DFT results

compound, system, theory, remark, +2/+1 transition energy above the valence-band top of single-layer WS₂ [eV], +2/0 transition energy above the valence-band top of single-layer WS₂ [eV]
V_O–2H complex near the a-HfO₂/monolayer WS₂ interface, distance from interface 1 into the amorphous HfO₂: 1.1 Å, r2SCAN+rVV10, one site in one model; one charge is only metastable; the same calculation in HSE06 missed its lab check, 3.19, 2.08